Simulation summary

r2SCAN+rVV10 gives a t-Hf0.5Zr0.5O2 (100) slab in vacuum (P42/nmc, 8 cation layers) (Miller indices referred to a 3.6 × 3.6 × 5.2 Å cell, alternating Hf and Zr planes, under +1.5% biaxial strain, clean surfaces) (remark: not checked against measurements) an in-plane stress along the 5.26 Å cell edge in the bulk crystal at the same strain (tensile positive) of 4.48 GPa, a normal stress in the film plane at 90° to the 5.26 Å cell edge for bulk material under identical strain (compression negative) of 3.47 GPa and an abs(σxy) of the bulk at equal strain (x ∥ 5.26 Å cell edge, xy = film plane) of 0.04 GPa.